* IrIBr<sub>2</sub> (C2/m), no spin: r2SCAN+rVV10 ΔH<sub>f</sub> -0.32 eV/atom
* In<sub>3</sub>F<sub>5</sub> (Pm): r2SCAN+rVV10 compression modulus 58 GPa